Simulation summary

crystal; space group; case; theory; result
Mn2Zn5Ga; Pbam; -; r2SCAN; "nearest neighbours (Mn–Ga) 2.67 Å; nearest neighbours (Zn–Zn) 2.67 Å"
Pt₃Sn₄; C2/m, #12; -; r2SCAN; "states at the Fermi level per eV per atom of its element (Pt 5d) 0.20; states at the Fermi level per eV per atom of its element (Sn 5s) 0.055; states at the Fermi level per eV per atom of its element (Sn 5p) 0.28"
MgPt₂In; Pmm2, #25; -; r2SCAN; "mean Bader charge (Mg) 1.63 e; mean Bader charge (Pt) -1.25 e; mean Bader charge (In) 0.86 e"
LiMgGa₄; P-6m2, #187; -; r2SCAN; mean interband ε2 from 800 to 2500 nm 12
La₂Ir₂Sn; C2/c, #15; 119Sn Mössbauer effect; r2SCAN; "isomer shift against CaSnO3 or SnO2 (Sn) 1.65 mm/s; quadrupole splitting (Sn) -0.43 mm/s; field gradient Vzz (Sn) 5.04 ×10²¹ V/m²; field gradient's asymmetry (Sn) 0.38"
Ta₃V₂W₄; P-3m1, #164; -; r2SCAN; "reflectance (450 nm) 55 %; reflectance (550 nm) 57 %; reflectance (633 nm) 58 %; reflectance (650 nm) 58 %"
La₃CoIn; R-3c, #167; -; r2SCAN; "wavelength (dip in reflectance) 400 nm; reflectance (dip in reflectance) 45 %"
BaAu₂ZnAl; I-4m2, #119; -; r2SCAN; "interband ε2 (0.5 eV) 53; interband ε2 (0.75 eV) 27; interband ε2 (1 eV) 25; interband ε2 (1.25 eV) 23; interband ε2 (1.5 eV) 26; interband ε2 (2 eV) 19"
Zr₂CoGa₃; P6₃/mmc, #194; -; r2SCAN; "colour CIELAB (L*) 75; colour CIELAB (a*) -1; colour CIELAB (b*) 0.00; colour CIELAB (C*) 1"
C₆H₁₀N₄O₆; C2/c, #15; -; r²SCAN+rVV10; "electrons per atom (filled shells, N 2p) 2.9; band centre from the valence band top (filled shells, N 2p) -7.39 eV"
SrAu4Ga8Si; P4mm; -; r2SCAN; "electrons per atom (filled shells, Au 5d) 9.5; band centre from the Fermi level (filled shells, Au 5d) -5.67 eV; electrons per atom (filled shells, Ga 4s) 1.2; band centre from the Fermi level (filled shells, Ga 4s) -6.32 eV; electrons per atom (filled shells, Ga 4p) 2.1; band centre from the Fermi level (filled shells, Ga 4p) -3.89 eV"
Cu₃Ir₄O₁₂; Im-3, #204; -; r2SCAN; "mean spins with what they induce (Cu) 0.73 μB; mean spins with what they induce (Ir) 1.27 μB"
LaCuSe₂; P2₁/c, #14; -; r2SCAN; distance to the next valence band 0.06 eV
Ca₂EuIrO₆; R-3, #148; -; r2SCAN; "magnetisation 0.35 T; spin polarisation at Fermi level 100 %"
Ba₂Pt₄InSn; P-3m1, #164; -; r2SCAN; "interband ε2 (3 eV) 6.5; interband ε2 (5 eV) 5.1"
La₃Mg₃PtAu₂; P-62m, #189; -; r2SCAN; "nearest neighbours (Mg–Pt) 2.77 Å; nearest neighbours (Mg–Au) 3.09 Å; nearest neighbours (La–Au) 3.17 Å"